Simulation summary

Compound, Symmetry, Functional, ΔE_mix vs. F4̄3m MgZnAl₄O₈ and F4̄3m MgZnSc₄O₈ [meV/atom]
MgZnScAl₃O₈, "R3m, rhombohedral", PBEsol, 34.80